Simulation summary

Meep, on r2SCAN run on In₄AsSe₃ (Pm3̄m) finished: wire-grid extinction ratio (ER) at λ = 365 nm = 35.3 dB, wire-grid polarizer transmittance at 365 nm = 65 %
r2SCAN meta-GGA run on PtAuInBi (P3m1) finished: bulk modulus = 100 GPa
r2SCAN meta-GGA run on MnGa2SnN4 (I-42m), (102) surface finished: E_vac − E_VBM = 4.65 eV
r2SCAN meta-GGA run on V₂Mo₂C₃ (C2/m) finished: mass density = 7.22 g/cm³, crystal binding energy relative to isolated atoms = 6.52 eV atom⁻¹, electronic density of states at the Fermi level N(E_F) = 0.517 per eV per atom
HSE06 hybrid DFT run on RbCd₇Tl₃In₃Sb₁₃ (R3m) finished: calculated minimum direct band gap = 0.76 eV
HSE06 hybrid DFT run on RbAl₃GeSb₂ (C2/c) finished: calculated minimum direct band gap = 0.48 eV, mass density = 4.00 g/cm³
DFT (PBEsol) run on Y4BiTe3 (Pm-3m), (100) surface finished: surface energy = 0.44 J m⁻²
HSE06 hybrid DFT run on NaLaZn2O4 (P21/c) finished: calculated band gap = 3.74 eV
Boltzmann equation in r2SCAN+rVV10 run on Ba₃SnS (Pnma), temperature: 300 finished: average lattice thermal conductivity at 300 K from the Boltzmann transport equation with r2SCAN = 0.89 W m⁻¹ K⁻¹, lowest directional κ_L at 300 K (r2SCAN, phonon BTE) = 0.79 W m⁻¹ K⁻¹, r2SCAN Boltzmann-transport lattice thermal conductivity anisotropy (highest/lowest direction) at 300 K = 1.31, mean phonon Γ/ω at 300 K (r2SCAN BTE) = 2.17 %, proportion of κ_L due to wave-like phonon tunnelling at 300 K (Boltzmann equation, r2SCAN) = 12.30 %
r2SCAN meta-GGA run on Ta₇CrFe₈Sb₈ (F4̄3m) finished: net magnetic moment μ = 0.04 μB/atom
r2SCAN meta-GGA run on double perovskite Ba₂YSbO₆ finished: bulk modulus = 144 GPa
r2SCAN+D4 run on BiAl₂Te₃ (P3̄m1) finished: heat of formation = -0.38 eV atom⁻¹
HSE06 hybrid DFT run on ordered In₀.₂₅Ga₀.₇₅S (P2₁/m) finished: calculated band gap = 2.40 eV
r2SCAN+rVV10 run on CsPrZnSeS₂ (Cmcm) finished: heat of formation = -1.69 eV atom⁻¹
r2SCAN meta-GGA run on Sc₆In₂O (Fm3̄m) finished: bulk modulus = 82 GPa
r2SCAN with independent particles and HSE06's gap run on In₂GaAsSe₃ (P3m1) finished: variation of the optical absorption onset with polarisation = 0.03 eV, IPA optical dielectric constant = 8.68, theoretical maximum solar cell efficiency for a film 500 nm thick = 23.1 %, optical absorption coefficient α at 589 nm = 5.44 per μm